Computed values

r2SCAN+rVV10 predicts that a c-HfO2 (111) slab in vacuum (Fm-3m, 5 cation layers) (each face losing 2 O per 44 Å² and gaining 2 F for every O lost) (remark: not checked against measurements; the film left that phase as it relaxed, and what it became depends on the search) has a mean metal–ligand bond distance ⟨d⟩ in metal layer 1 numbered from the surface and averaged over the two faces of 2.063 Å, a mean metal–ligand bond distance ⟨d⟩ in metal layer 2 numbered from the surface and averaged over the two faces of 2.101 Å and a mean metal–ligand bond distance ⟨d⟩ in metal layer 3 numbered from the surface and averaged over the two faces of 2.104 Å. r2SCAN+rVV10 predicts that an isolated slab with 10 metal-atom layers built from bulk ferroelectric Pca21 ZrO2 in the (011) orientation (polar axis: c, adsorbates: none) (remark: not checked against measurements; it may have no barrier to the lower form; only metastable) has a mean cation–anion bond length in cation layer 1 (numbered from the positively polarized face) of 2.040 Å, a mean cation–anion bond length in cation layer 2 (numbered from the positively polarized face) of 2.132 Å, a mean cation–anion bond length in cation layer 3 (numbered from the positively polarized face) of 2.137 Å, a mean cation–anion bond length in cation layer 4 (numbered from the positively polarized face) of 2.139 Å, a mean cation–anion bond length in cation layer 5 (numbered from the positively polarized face) of 2.133 Å and a mean cation–anion bond length in cation layer 6 (numbered from the positively polarized face) of 2.133 Å. r2SCAN+rVV10 predicts that a slab model of the tetragonal Hf0.5Zr0.5O2 (112) surface (P42/nmc, free-standing, 8 cation layers) (bare slab biaxially strained by -1.5%, Hf and Zr on alternating cation planes, indices based on a 3.6 × 3.6 × 5.2 Å unit cell) (remark: not checked against measurements) has a mean metal–ligand bond distance ⟨d⟩ in metal layer 1 numbered from the surface and averaged over the two faces of 2.087 Å, a mean metal–ligand bond distance ⟨d⟩ in metal layer 2 numbered from the surface and averaged over the two faces of 2.103 Å, a mean metal–ligand bond distance ⟨d⟩ in metal layer 3 numbered from the surface and averaged over the two faces of 2.154 Å and a mean metal–ligand bond distance ⟨d⟩ in metal layer 4 numbered from the surface and averaged over the two faces of 2.118 Å. r2SCAN+rVV10 gives a free-standing (010) film of 10 cation layers cut from θ (C2/m) Al2O3 (indexed on a 11.8 × 2.9 × 5.6 Å cell, with 3 HF taken up on each face per 64 Å² cell) (remark: not checked against measurements) a mean metal–ligand bond distance ⟨d⟩ in metal layer 1 numbered from the surface and averaged over the two faces of 1.760 Å, a mean metal–ligand bond distance ⟨d⟩ in metal layer 2 numbered from the surface and averaged over the two faces of 1.852 Å, a mean metal–ligand bond distance ⟨d⟩ in metal layer 3 numbered from the surface and averaged over the two faces of 1.848 Å, a mean metal–ligand bond distance ⟨d⟩ in metal layer 4 numbered from the surface and averaged over the two faces of 1.850 Å and a mean metal–ligand bond distance ⟨d⟩ in metal layer 5 numbered from the surface and averaged over the two faces of 1.849 Å.